When N(O) (next to 1 W) in α-tungsten trioxide [P4/ncc, tetragonal] (x_N = 8.33%) is calculated with r2SCAN (remark: doubtful), the largest spin moment on one atom is 0.507 μB.
We ran mBJ on BiFe2AlO6 [R3, rhombohedral] and found that its largest spin moment on one atom is 4.035 μB.
When the (110) surface of L10 FePt [P4/mmm] (7.6 Å film) is calculated with PBEsol, the largest spin moment on one atom is 3.080 μB.
We ran SCAN on neutral H(i) in β-lithium nitride (simulation box of 24 atoms) and found that its largest spin moment on one atom is 0.086 μB.